Simulation summary

When a (001) surface slab of RhPt3In (film thickness ca. 8 Å, Miller indices {110} referred to the underlying tetragonal lattice) is calculated with PBEsol, the work function is 5.15 eV.
We ran r²SCAN+SOC on the (110) orthorhombic NbW4Mo surface (space group Amm2) (7.8 Å thick film) and found that its work function is 4.25 eV.
We ran PBEsol on the (110) tetragonal Ti3W2Zn surface (space group P4/mmm) (6.7 Å thick film) and found that its work function is 4.69 eV.
When the (10-10) hexagonal Mg3Y3RhPd2 surface (space group P-62m) (6.3 Å thick film) is calculated with optPBE-vdW, the work function is 3.41 eV.
When the (100) tetragonal Ta2NbW5 surface (space group I4/mmm) (11.3 Å thick film) is calculated with rev-vdW-DF2, the work function is 4.99 eV.
When a (001) surface slab of YZn3 (with a thickness of about 10 Å) is calculated with r2SCAN, the work function is 3.19 eV.
Experiment gives FeB (Pnma) a work function of 3.6 eV. We ran r2SCAN on the (001) B27 FeB surface (4.0 Å thick film) and found that its work function is 4.69 eV.
We ran HSE06 on the (11-20) hexagonal Hf4GaGeC2 surface (space group P-6m2) (8.2 Å thick film) and found that its work function is 3.35 eV.
When the (111) cubic Sc3Ga surface (space group Pm-3m) (10.0 Å thick film) is calculated with r2SCAN, the work function is 3.72 eV.
We ran PBEsol on the (001) orthorhombic PtCu5Zn6 surface (space group Immm) (5.7 Å thick film) and found that its work function is 4.51 eV.
When the (110) tetragonal BaCa2Mg surface (space group P4/mmm) (5.5 Å thick film) is calculated with HSE06, the work function is 2.47 eV.
When the (0001) hexagonal Pt2Te surface (space group P6_3/mmc) (4.3 Å thick film) is calculated with mBEEF, the work function is 5.12 eV.